DFT results

Within r²SCAN+rVV10 and r²SCAN, GaSeS (P1) (remark: signs depend on the cell's orientation) is found to have a d11 of 0.3 pC/N, a d12 of -4.3 pC/N, a d13 of 1.5 pC/N, a d14 of -6.6 pC/N, a d15 of -3.6 pC/N and a d16 of -18.1 pC/N.

Be2Sn2As3P (C2) was studied in DFT (r2SCAN) (remark: signs depend on the cell's orientation), where its d34 equals 0.9 pC/N and its d36 equals 0.8 pC/N.

Sr3La(CN2)2F5 (Cm) was studied in DFT (r2SCAN) (remark: signs depend on the cell's orientation), where its d11 equals -1.0 pC/N, its d12 equals -4.8 pC/N, its d13 equals 3.6 pC/N, its d15 equals 5.2 pC/N, its d24 equals 1.0 pC/N and its d26 equals -24.0 pC/N.

InSbSe (Pm) was studied in r²SCAN+rVV10 and r²SCAN (remark: signs depend on the cell's orientation), where its d11 equals 0.7 pC/N, its d12 equals -0.5 pC/N, its d13 equals -1.0 pC/N, its d15 equals -8.3 pC/N, its d24 equals -8.9 pC/N and its d26 equals -1.4 pC/N.

Within DFT (r2SCAN), ZnIn2SnO6 (R3) (remark: signs depend on the cell's orientation) is found to have a d11 of -1.5 pC/N, a d14 of 4.1 pC/N, a d15 of -5.3 pC/N, a d22 of -0.8 pC/N, a d31 of -0.5 pC/N and a d33 of -5.1 pC/N.

Within DFT (r2SCAN), GaAlP2 (R3m) (remark: signs depend on the cell's orientation) is found to have a d15 of 0.7 pC/N, a d22 of 0.4 pC/N, a d31 of 0.2 pC/N and a d33 of -0.5 pC/N.

CaIn2SnO6 (R3) was studied in DFT (r2SCAN) (remark: signs depend on the cell's orientation), where its d11 equals -2.2 pC/N, its d14 equals 1.2 pC/N, its d15 equals 2.1 pC/N, its d22 equals 0.4 pC/N, its d31 equals 0.1 pC/N and its d33 equals 0.0 pC/N.

Zr2TiPt4Sb4 (I-42m) was studied in DFT (r2SCAN) (remark: signs depend on the cell's orientation), where its d14 equals -1.5 pC/N and its d36 equals -0.7 pC/N.

Within r²SCAN+rVV10 and r²SCAN, Ba2YInS5 (Cmc21) (remark: signs depend on the cell's orientation) is found to have a d15 of 1.1 pC/N, a d24 of 7.6 pC/N, a d31 of -1.4 pC/N, a d32 of 6.4 pC/N and a d33 of -0.8 pC/N.

Within DFT (r2SCAN), Ba3Lu4O9 (R32) (remark: signs depend on the cell's orientation) is found to have a d11 of 0.4 pC/N and a d14 of -4.0 pC/N.

Within DFT (r2SCAN), Al11O15N (P1) (remark: signs depend on the cell's orientation) is found to have a d21 of 0.6 pC/N, a d22 of 0.4 pC/N, a d23 of -0.7 pC/N, a d24 of -0.1 pC/N, a d25 of 0.0 pC/N and a d26 of 0.1 pC/N.

Within DFT (r2SCAN), ZnGe(SO4)3 (R3c) (remark: signs depend on the cell's orientation) is found to have a d15 of -3.7 pC/N, a d22 of 2.5 pC/N, a d31 of -0.3 pC/N and a d33 of 0.5 pC/N.

ScSnO2F (P4mm) was studied in DFT (r2SCAN) (remark: signs depend on the cell's orientation), where its d15 equals 5.3 pC/N, its d31 equals 13.9 pC/N and its d33 equals -55.6 pC/N.

Ca2CrO3(PO4) (Cm) was studied in r²SCAN+U and HSE06 (remark: signs depend on the cell's orientation), where its d11 equals 3.9 pC/N, its d12 equals -0.1 pC/N, its d13 equals -2.0 pC/N, its d15 equals -4.4 pC/N, its d24 equals 26.0 pC/N and its d26 equals -31.2 pC/N.

Nb2MoO8 (P1) was studied in DFT (r2SCAN) (remark: signs depend on the cell's orientation), where its d31 equals -0.3 pC/N, its d32 equals -0.3 pC/N, its d33 equals 0.4 pC/N, its d34 equals 3.3 pC/N, its d35 equals 1.4 pC/N and its d36 equals 0.2 pC/N.

Within r²SCAN+rVV10 and r²SCAN, MgGa2Te4 (I-4) (remark: signs depend on the cell's orientation) is found to have a d14 of 2.8 pC/N, a d15 of 0.6 pC/N, a d31 of 0.2 pC/N and a d36 of 5.2 pC/N.

Within r²SCAN and PBEsol+U, Ag2NiGeS4 (P1) (remark: signs depend on the cell's orientation) is found to have a d21 of -5.0 pC/N, a d22 of 0.3 pC/N, a d23 of 5.7 pC/N, a d24 of 1.6 pC/N, a d25 of 15.4 pC/N and a d26 of -3.3 pC/N.

Within DFT (r2SCAN), Sn2(PO4)Cl (Ama2) (remark: signs depend on the cell's orientation) is found to have a d15 of 5.4 pC/N, a d24 of -22.4 pC/N, a d31 of 9.5 pC/N, a d32 of -2.6 pC/N and a d33 of -14.5 pC/N.

Within DFT (r2SCAN), YScSi2O7 (C2) (remark: signs depend on the cell's orientation) is found to have a d14 of -3.6 pC/N, a d16 of -1.9 pC/N, a d21 of -0.9 pC/N, a d22 of 1.7 pC/N, a d23 of 1.4 pC/N and a d25 of -2.7 pC/N.

Within DFT (r2SCAN), In3GaN4 (Cm) (remark: signs depend on the cell's orientation) is found to have a d31 of 3.8 pC/N, a d32 of 0.6 pC/N, a d33 of -4.2 pC/N and a d35 of 1.6 pC/N.

BaAgAuSnSe4 (C2) was studied in r²SCAN+rVV10 and r²SCAN (remark: signs depend on the cell's orientation), where its d14 equals 17.7 pC/N, its d16 equals 21.7 pC/N, its d21 equals 4.7 pC/N, its d22 equals -4.1 pC/N, its d23 equals 0.6 pC/N and its d25 equals 8.1 pC/N.

Within r²SCAN+U and HSE06, BaLaMnNbO6 (P1) (remark: signs depend on the cell's orientation) is found to have a d11 of 0.7 pC/N, a d12 of -1.8 pC/N, a d13 of 1.6 pC/N, a d14 of 0.2 pC/N, a d15 of -4.6 pC/N and a d16 of -3.6 pC/N.

Within r²SCAN+U and HSE06, MgCrP2O7 (C2) (remark: signs depend on the cell's orientation) is found to have a d14 of -12.4 pC/N, a d16 of 8.4 pC/N, a d21 of -0.7 pC/N, a d22 of 0.2 pC/N, a d23 of -0.1 pC/N and a d25 of 1.1 pC/N.

InAsS4 (I-4) was studied in r²SCAN+rVV10 and r²SCAN (remark: signs depend on the cell's orientation), where its d14 equals 0.0 pC/N, its d15 equals -1.5 pC/N, its d31 equals -6.1 pC/N and its d36 equals -19.4 pC/N.